{"formula": "ZrFeCoGa", "sg": "F-43m", "xc": "HSE", "calculated band gap [eV]": 1.08}